The (01-12) surface plane of delafossite copper gallium oxide was studied in r²SCAN, where its surface energy equals 0.86 J/m².
intermetallic HfTa3Nb4 [Im-3m] was studied in r²SCAN, where its logarithmic mean energy of the phonons that couple in r2SCAN equals 11.6 meV, its London penetration depth without defects in r2SCAN equals 40 nm, its coherence length without defects in r2SCAN equals 16 nm, its spread of the superconducting gap over the Fermi surface in r2SCAN equals 19 %, its product of λ and the phonons' mean square energy in r2SCAN equals 285 meV² and its depairing current density without defects equals 397 MA/cm².
Ca2Hf3O8 [R-3m] was studied in r²SCAN, where its formation energy equals -3.61 eV per atom.
Within r²SCAN, the (101) surface plane of magnesium titanium boride (MgTiB4) [Pmmm] is found to have a work function of 4.08 eV.
Within r²SCAN, the (110) surface plane of SmNi2B2C [I4/mmm] (spin polarization neglected) is found to have a work function of 3.63 eV.
Within r²SCAN, the (301) surface plane of Sc5Si2S3 [C2/m] is found to have a surface energy of 0.77 J/m².
Within r2SCAN's bands fitted to HSE06's (with spin-orbit coupling), zinc antimonide (ZnSb2) [P4_12_12] (temperature: 900, bands: hse06, carriers: electrons, doping: 19) is found to have a band gap of the bands used, in HSE06 with spin-orbit coupling of 1.23 eV.
NH4AlGeO4 [Pna21] was studied in r²SCAN, where its shear modulus equals 22 GPa and its Young's modulus equals 58 GPa.
lithium beryllium tin telluride (Li2BeSnTe4) [Pm] was studied in r2SCAN+rVV10, where its volume equals 27.2 Å³ per atom.
Within r2SCAN+rVV10, Na2CaTe [I4/mmm] is found to have a shear modulus of 10 GPa and a Young's modulus of 25 GPa.
VCr2SiB5 [Pmm2] was studied in r²SCAN, where its net magnetic moment equals 0.00 μB per atom.
CaZr(BO3)2 (calcium zirconium borate) [R-3] was studied in r²SCAN, where its net magnetic moment equals 0.00 μB per atom.
Within r2SCAN+rVV10, CdZnSb4 [P41] (temperature: 300) is found to have a lattice thermal conductivity in its best direction at 300 K by the Boltzmann equation in r2SCAN of 4.09 W/(m K), a mean lattice thermal conductivity with one isotope of each element at 300 K by the Boltzmann equation in r2SCAN of 3.79 W/(m K), a share of the heat-carrying phonons' scattering that is by four-phonon collisions at 300 K by the Boltzmann equation in r2SCAN of 11.3 %, a free path beyond which half of the heat is carried at 300 K by the Boltzmann equation in r2SCAN of 210.0 nm, a lattice thermal conductivity along a at 300 K by the Boltzmann equation in r2SCAN of 4.09 W/(m K) and a lattice thermal conductivity along b at 300 K by the Boltzmann equation in r2SCAN of 4.09 W/(m K).
Rb2SnBr2F2 [Pnma] was studied in DD-r2SCANH with spin-orbit coupling, where its excess of the least direct gap over the band gap by DD-r2SCANH equals 0.07 eV.
Within HSE, PbTiO3 [P4122] is found to have a calculated band gap of 3.14 eV.
Within GGA-PBEsol, lanthanum iridium boride (LaIrB) [P2_1/c] is found to have a shear modulus of 34 GPa and a Young's modulus of 92 GPa.
Within r2SCAN+U with independent particles and r2SCAN+U's gap, at long wavelengths, CuFeO2 (cuprous ferrite) [I-4m2] is found to have a long-wave birefringence by independent particles of 0.064 and a long-wave refractive index by independent particles of 2.41.
stibnite (antimony trisulfide) was studied in strained cells' stresses (r2SCAN+rVV10), where its longitudinal modulus, as AMSET was given it equals 51 GPa.
CuBeAuSiTe4 [I-4] was studied in HSE06+D3, where its net magnetic moment equals 0.00 μB per atom.
cesium gallium antimonide (CsGa3Sb4) [C222] was studied in r2SCAN+rVV10, where its net magnetic moment equals 0.00 μB per atom.
Cu2In2Te3S [C2] was studied in r2SCAN+rVV10, where its shear modulus equals 23 GPa and its Young's modulus equals 60 GPa.
Within r²SCAN, barium osmium iridium phosphide (BaOsIrP2) [I-4m2] is found to have a shear modulus of 56 GPa and a Young's modulus of 144 GPa.
silver scandium oxide (AgScO2) [R-3m] was studied in r²SCAN, where its density equals 6.12 g/cm³, its energy above competing phases equals 116 meV/atom and its cohesive energy equals 5.53 eV/atom.
Within r²SCAN, ordered Hf0.5Zr0.5N [P4/mmm] is found to have a volume of 11.8 Å³ per atom.